DFT results

At the DFT-HSE06 level, the (100) surface of Cu5Zn2Al (I4/mmm) (5.6 Å film) (remark: doubtful: it includes the strain energy of another functional's geometry) shows a surface formation energy of 1.38 J/m2. According to DFT-r2SCAN, Ta₅Ti₃C₈ (C222) has a cell length a of 6.249 Å, a b of 8.828 Å and a c of 6.243 Å. At the DFT-r2SCAN level, the (010) face of In₄AsSb₃ (C2/m) (10.4 Å thin film) shows an electronic DOS in a window of about ±0.2 eV centered on the Fermi energy of 0.436 states/eV per atom. At the WC level, Ga2Al2PSbAs2 (Pm) shows a cell volume per atom of 23.7 Å^3/atom. According to rVV10, a 2D form of VOBr₂ (vanadium oxydibromide) (Immm) (3 layers thick) has a cleaving energy of 0.34 J/m2. At the DFT-r2SCAN level, Ta₄Ir₅Zn (P4/mmm) shows a cell volume per atom of 15.4 Å^3/atom. According to DFT-r2SCAN, a neutral Y interstitial in LaYSc6 (P-6m2) (24-atom cell) has a maximum host-atom displacement of 3.193 Å. According to rev-vdW-DF2, the (100) face of LaPdGe₂Si (I4mm) (4.4 Å thin film) has a WF of 4.39 eV. According to DFT-HSE06, CrWB₈ (Pmmm) has a calculated Eg of 0.00 eV. At the TM level, CaCuP₂ (Cmcm) (remark: doubtful: it includes the strain energy of another functional's geometry) shows an E_f of -0.60 eV per atom. At the DFT-PBEsol level, Y₂VAsO₈ (I4̄m2) shows a calculated largest eigenvalue gap in the neighborhood of the Fermi level of 3.427 eV and a calculated occupied-unoccupied gap of 3.427 eV. According to DFT-r2SCAN, a neutral Zr-on-Mg antisite defect (Zr_Mg) (next to 10 Mg and 2 Zr) in CaMg₁₄Zr (P6̄m2) (cell size N_atoms = 32) has an average displacement of first-nearest-neighbor atoms away from the defect site of -0.004 Å and a maximum host-atom displacement of 0.051 Å. At the r2SCAN+rVV10 level, Hf₃Cr₃AsP₂ (P6̄2m) shows an electronic DOS in a window of about ±0.4 eV centered on the Fermi energy of 0.678 states/eV per atom and a mixing energy relative to HfCrP and HfCrAs in the P6̄2m structure of 31.70 meV per atom. According to DFT-r2SCAN, a Pt-for-Co substitution (Pt_Co) in Ti₂Co₆B (Fm3̄m) (site fraction 1/24) (remark: doubtful) has an energy of substitution of -0.63 eV. At the DFT-r2SCAN level, a neutral Pd monovacancy (V_Pd) in MgLaPd₂ (R3̄m) (cell size N_atoms = 64) shows an average displacement of first-nearest-neighbor atoms away from the defect site of 0.017 Å and a maximum host-atom displacement of 0.149 Å. At the HSE12s level, the (010) face of ScPdAu₄ (C2/m) (17.3 Å thin film) shows a WF of 4.71 eV.